{"compound": "aluminum phosphide (AlP)", "space_group": "P4_2/mnm, no. 136", "method": "PET-OMAD-S (machine-learned potential)", "lattice thermal conductivity (κ_xx + κ_yy + κ_zz)/3 at 300 K [W/mK]": 36.43, "κ_L perpendicular to c at 300 K [W/mK]": 31.78, "c-axis component of the lattice thermal conductivity tensor at 300 K [W/mK]": 45.72, "average lattice thermal conductivity of the isotopically pure crystal at 300 K [W/mK]": 36.43, "experiment": "AlP (cubic, F-43m): thermal conductivity = 92 W/(m K); AlP (zincblende, F-43m): thermal conductivity = 90 W/(m K) (298 K)"}
{"compound": "Ti3GeO8", "space_group": "C222, no. 21", "method": "r2SCAN meta-GGA", "lattice thermal conductivity (κ_xx + κ_yy + κ_zz)/3 at 300 K [W/mK]": 13.40, "average lattice thermal conductivity of the isotopically pure crystal at 300 K [W/mK]": 13.50}